Mg2YSbO6 (space group #146), applied [0001]–[1-100] shear of +1.2%
functional: HSEsol
electron effective mass: 0.42 m_e

Rb2Hg3Pb2S8 (space group #2)
functional: r2SCAN
electron effective mass: 0.49 m_e